SiH$_{2}$I/Si-terminated TaSi$_{2}$(10-12) with an Ta precoverage of 17.7 nm⁻², slab cell with a surface area of 1.53 nm² | rev-vdW-DF2 (remark: a bond is so stretched that an adsorbate may be little more than its pieces; an adsorbed state may be short-lived; the layer has a lower arrangement that the search missed) | nearest-neighbour Si_ads–Ta_surf distance 2.61 angstrom | nearest-neighbour H_ads–Ta_surf distance 1.95 angstrom | internal Si-H bond length of the adsorbate 1.86 angstrom | internal Si-I bond length of the adsorbate 2.51 angstrom